| Formula | System | Method | Remark | Forward barrier [eV] | Reverse barrier [eV] | Reaction energy (final less initial state) [eV] |
|---|---|---|---|---|---|---|
| C3≡Si• dangling bond near the SiO$_{2}$/4H-SiC polar-face interfaces, model 3 | 0.6 Å into the 4H-SiC from interface 1, the Si face, (0001), of 4H-SiC against SiO2, total charge 0, reaction: Si-H → bare Si + H in a nearby bond | HISS | one path at one site in one model; the bonds that change differ from those named; the same calculation in HSE06 missed its lab check | 4.50 | 0.29 | 4.21 |